Computed values

WC gives Ti3Se2O4 (C2) an enthalpy of formation of -2.29 eV/atom.